With r2SCAN, we obtain for Bi1 Hg1 P1 Sr2 in P21/m a mean distance between the Hg site and its first-shell neighbors of 2.463 Å.